Computed values

With hybrid DFT (HSE06), we obtain for Zr11P4S24 in C2/m a calculated band gap of 0.20 eV.
Calculations on the (01-18) surface of MgScZrN3 in R3m with DFT (r2SCAN) yield a surface energy of 1.48 J/m2.
Calculations on Cs3Cu2Br9 in R-3c with hybrid DFT (HSE06) yield a calculated least direct gap of 1.19 eV.
Calculations on CuFeHf2O6 in Pc with r²SCAN+U yield a formation energy of -2.79 eV/atom.